Computed values

Rh₂Al₃ (P3̄m1)
functional: PBEsol+DMFT
largest paramagnetic-state d-shell local moment at long times: 0.034 μB
max. instantaneous d moment: 1.094 μB
effective mass enhancement: 1.042

Cu₂ZnSiSe₄ (Pmn2₁), niobium atom occupying a silicon lattice site (NbSi), 1 in 4
functional: PBEsol+DMFT
largest paramagnetic-state d-shell local moment at long times: 1.018 μB
max. instantaneous d moment: 1.820 μB

RuInPb (Imma)
functional: PBEsol+DMFT
largest paramagnetic-state d-shell local moment at long times: 0.144 μB
max. instantaneous d moment: 1.467 μB
effective mass enhancement: 1.155

(110) Co₄Ga₃Al surface (P4/mmm), 4.0 Å film
functional: PBEsol+DMFT
largest paramagnetic-state d-shell local moment at long times: 0.666 μB
max. instantaneous d moment: 1.505 μB
effective mass enhancement: 2.264

L12 CrPt₃, gold atom occupying a chromium lattice site (AuCr), 25% Au
functional: PBEsol+DMFT
largest paramagnetic-state d-shell local moment at long times: 3.246 μB
max. instantaneous d moment: 3.557 μB

FeCu₄Se₂S₂ (Fmm2)
functional: PBEsol+DMFT
remark: doubtful: differences from other cells or methods may come from unequal k-meshes, smearings or other settings
largest paramagnetic-state d-shell local moment at long times: 2.832 μB
max. instantaneous d moment: 3.004 μB

Co2PtNi (P4/mmm), neutral Pt vacancy, 32-atom cell
functional: PBEsol+DMFT
largest paramagnetic-state d-shell local moment at long times: 1.391 μB
max. instantaneous d moment: 1.821 μB

LaFe3B4O12 (R32)
functional: PBEsol+DMFT
remark: not the ground state
largest paramagnetic-state d-shell local moment at long times: 4.729 μB
max. instantaneous d moment: 4.754 μB

Co2Mn3O8 (C2/m)
functional: PBEsol+DMFT
largest paramagnetic-state d-shell local moment at long times: 2.938 μB
max. instantaneous d moment: 3.129 μB

ZrCrGe (P-62m), (10-10) surface, 11.7 Å film
functional: PBEsol+DMFT
largest paramagnetic-state d-shell local moment at long times: 3.526 μB
max. instantaneous d moment: 3.774 μB

PdIn (Pm-3m), Ti substituting for In, 1 in 16
functional: PBEsol+DMFT
largest paramagnetic-state d-shell local moment at long times: 0.535 μB
max. instantaneous d moment: 1.635 μB

Ta₂MnSe₄ (P1̄)
functional: PBEsol+DMFT
largest paramagnetic-state d-shell local moment at long times: 4.060 μB
max. instantaneous d moment: 4.138 μB

CuAu-type NiPt, silver atom occupying a nickel lattice site (AgNi), 25% Ag
functional: PBEsol+DMFT
largest paramagnetic-state d-shell local moment at long times: 0.444 μB
max. instantaneous d moment: 1.076 μB

TiMnAl2 (P4/mmm), Re substituting for Mn, 1 in 8
functional: PBEsol+DMFT
largest paramagnetic-state d-shell local moment at long times: 2.604 μB
max. instantaneous d moment: 2.965 μB

NiNbP₂ (P6₃/mmc), tungsten atom occupying a niobium lattice site (WNb), 1 in 8
functional: PBEsol+DMFT
largest paramagnetic-state d-shell local moment at long times: 0.072 μB
max. instantaneous d moment: 1.710 μB

TiCo₃ (P6₃/mmc)
functional: PBEsol+DMFT
largest paramagnetic-state d-shell local moment at long times: 0.405 μB
max. instantaneous d moment: 1.617 μB
effective mass enhancement: 1.669

Ni₇Sn (P6̄m2)
functional: PBEsol+DMFT
largest paramagnetic-state d-shell local moment at long times: 0.340 μB
max. instantaneous d moment: 1.048 μB

antiperovskite Co₃SnC, silicon atom occupying a carbon lattice site (SiC), 1 in 7
functional: PBEsol+DMFT
largest paramagnetic-state d-shell local moment at long times: 0.317 μB
max. instantaneous d moment: 1.439 μB

Fe₃PtNi₈ (P2/m), neutral platinum-on-nickel antisite (PtNi) (site 5 of 5), 24-atom cell
functional: PBEsol+DMFT
largest paramagnetic-state d-shell local moment at long times: 2.585 μB
max. instantaneous d moment: 2.791 μB

L12 Pt₃Sn (Pm3̄m), palladium atom occupying a tin lattice site (PdSn), 1 in 8
functional: PBEsol+DMFT
largest paramagnetic-state d-shell local moment at long times: 0.110 μB
max. instantaneous d moment: 0.735 μB

(100) Fe₅Pd₇ surface (C2/m), 6.6 Å film
functional: PBEsol+DMFT
largest paramagnetic-state d-shell local moment at long times: 2.987 μB
max. instantaneous d moment: 3.083 μB

Lu₂Ni₂In, thin (100)-oriented layer, about 7 Å thick, with Sc for the outermost Lu
functional: PBEsol+DMFT
largest paramagnetic-state d-shell local moment at long times: 0.044 μB
max. instantaneous d moment: 1.010 μB
effective mass enhancement: 1.087

SrRu₂BGe₂ (P4/mmm)
functional: PBEsol+DMFT
largest paramagnetic-state d-shell local moment at long times: 0.069 μB
max. instantaneous d moment: 1.438 μB

Mg₆CoNiO₈ (P4/mmm)
functional: PBEsol+DMFT
largest paramagnetic-state d-shell local moment at long times: 2.862 μB
max. instantaneous d moment: 2.885 μB

Ta₃Nb₂CrC₆ (P3m1)
functional: PBEsol+DMFT
largest paramagnetic-state d-shell local moment at long times: 1.564 μB
max. instantaneous d moment: 2.366 μB

Mo (Im3̄m)
functional: PBEsol+DMFT
largest paramagnetic-state d-shell local moment at long times: 0.048 μB
max. instantaneous d moment: 1.748 μB
effective mass enhancement: 1.102

Co₄Ni₈Cu (C2/m)
functional: PBEsol+DMFT
largest paramagnetic-state d-shell local moment at long times: 1.416 μB
max. instantaneous d moment: 1.788 μB
effective mass enhancement: 3.045

Sc2MnGe2 (P4/mbm), (100) surface, 9.8 Å film
functional: PBEsol+DMFT
remark: not the ground state
largest paramagnetic-state d-shell local moment at long times: 3.667 μB
max. instantaneous d moment: 3.780 μB

MgLa2NbO6 (R-3), (11-20) surface, 5.7 Å film
functional: PBEsol+DMFT
largest paramagnetic-state d-shell local moment at long times: 0.679 μB
max. instantaneous d moment: 1.473 μB

IrRhNi2 (I-4m2), (100) surface, 5.4 Å film
functional: PBEsol+DMFT
largest paramagnetic-state d-shell local moment at long times: 0.303 μB
max. instantaneous d moment: 1.275 μB
effective mass enhancement: 1.552

MnFeSi (P3m1)
functional: PBEsol+DMFT
remark: not the ground state
largest paramagnetic-state d-shell local moment at long times: 2.392 μB
max. instantaneous d moment: 2.806 μB

FeGa₂Al₆ (P6̄2m)
functional: PBEsol+DMFT
largest paramagnetic-state d-shell local moment at long times: 0.350 μB
max. instantaneous d moment: 1.631 μB
effective mass enhancement: 1.408